Q: What does PBEsol give for the band of the bend of SiH bonded to Ge and two Si (2 modes per cell) at the reacting site before the step SiH2Cl* → SiH* + HCl(g) (at two bonded surface atoms (Ge-SiH2Cl and Ge-H)) on Si(110) covered with hydrogen except at the reacting site (slab model with a cell area of 1.3 nm²) (remark: not checked against measurements)?
A: The surface-normal component of the infrared intensity per cell is 0.8 km/mol.